substitutional Si on the Ga site near the interface of Si3N4 on the polar faces of GaN, 1.5 Å into GaN from interface 2, N-face GaN (000-1) / Si3N4, 4-fold N coordination | TASK (remark: one site in one model; one charge is only metastable; the same calculation in HSE06 missed its lab check) | thermodynamic charge transition level ε(+1/-1) referenced to the GaN valence band maximum: 4.32 eV
C on Ga's site near the interface of SiO2 on the polar faces of GaN, 3.7 Å into the GaN from interface 1, the Ga face, (0001), of GaN against SiO2 | HISS (remark: one site in one model; the same calculation in HSE06 missed its lab check) | thermodynamic charge transition level ε(+2/+1) referenced to the GaN valence band maximum: 0.81 eV | thermodynamic charge transition level ε(+1/0) referenced to the GaN valence band maximum: 3.05 eV | thermodynamic charge transition level ε(0/-1) referenced to the GaN valence band maximum: 3.64 eV
interstitial H near the Al2SiO5/GaN(0001) interface, a-Al2SiO5 on Ga-face GaN(0001), interface 1, 1.8 Å into the a-Al2SiO5, 1 O neighbours for q = +1, 1 Si for q = -1 | TASK (remark: one site in one model; a metastable level in HSE06; includes a wider rearrangement of the stack; the H stays a proton, with its electrons on the stack's own atoms; not converged with the cell's size; the same calculation in HSE06 missed its lab check) | thermodynamic charge transition level ε(0/-1) referenced to the GaN valence band maximum: 0.75 eV